{"formula": "CaSi4O9", "sg": "C2", "case": "(100) face", "xc": "r2SCAN meta-GGA", "surface energy per unit area [J m-2]": 1.28}